Crystal & Space group & System & Method & Substitution energy [eV] \\
\hline
Mg5Zn & R32 & Al substituting for Zn, 1 in 8 & PBEsol & 0.11 \\